Crystal, Symmetry, System, Method, Remark, Result
ZnVN2, I-42d, -, DFT-r2SCAN, -, shear elastic modulus 58 GPa; Young's modulus E 157 GPa
(110)-oriented Hf2GeO6 surface, P4_2/mnm, -, DFT-r2SCAN, -, IP 7.78 eV
Mg2VO3, Fddd, -, r2SCAN+U, -, mean free path at which the normalized cumulative κph reaches 0.5 at room temperature in r²SCAN+U BTE calculations 86.5 nm; r2SCAN+U BTE 4ph share of heat-carrying phonon scattering at room temperature 3.9 %
Zr2Ru4SnGe, R-3m, -, DFT-r2SCAN, -, D_calc 10.13 g/cm³; E_hull (compound itself excluded from the hull) 11 meV per atom; E_coh per atom 6.11 eV/atom
Ra3Bi4O12, P4/mmm, -, DFT-PBEsol, -, theoretical Eg 0.00 eV
(10-10)-oriented NiAs-type PtSb surface, P6_3/mmc, -, DFT-r2SCAN, -, surface energy per unit area 0.61 J m-2
Cs2VSe3, Cmcm, temperature: 300, Boltzmann equation in r2SCAN, without scattering by spins, orientationally averaged κ_lat at room temperature from r2SCAN 0.59 W/(m·K); r2SCAN BTE phonon thermal conductivity κph in the direction of poorest heat conduction at room temperature 0.33 W/(m·K); highest-to-lowest directional ratio of lattice thermal conductivity κl at room temperature obtained by solving the BTE with r2SCAN force constants 3.32
MgCdTe2, R3m, -, r2SCAN+rVV10, -, total magnetic moment per atom 0.00 μB/atom
monoclinic ZnAs2, -, -, "r2SCAN with independent particles and HSE06's gap, at long wavelengths", -, zero-frequency birefringence at the independent-particle level 0.242; independent-particle refractive index in the long-wavelength limit 3.28
CdAlSbTe, R3m, -, DFT-HSE06, -, theoretical Eg 1.70 eV
(111)-oriented FeCoPt2 surface, P4/mmm, -, DFT-r2SCAN, -, surface energy per unit area 1.96 J m-2
half-Heusler ZrIrAs, -, "temperature: 300, bands: hse06, carriers: holes, doping: 19", phonons at Γ and the response to a field (r2SCAN), -, total (electronic + ionic) dielectric constant passed to AMSET 22.3; effective polar optical phonon energy ħω_po 27 meV